First-principles data

r2SCAN with HSE06's shift predicts that amorphous Ge–Si–Sb–Te (22 at.% Ge, 9 at.% Si, 5 at.% Sb and 64 at.% Te) (remark: a learned potential made the glass; this method failed a lab check: Tauc gap, between like materials) has a calculated Tauc gap of 0.621 eV.
r2SCAN with HSE06's shift gives amorphous SiBaAlCaON (24.1 at.% Si, 5.8 at.% Ba, 5.4 at.% Al, 3.5 at.% Ca, 52 at.% O and 9.2 at.% N) (remark: a learned potential made the glass) a calculated Tauc gap of 5.440 eV and a refractive index n at λ = 633 nm of 1.659.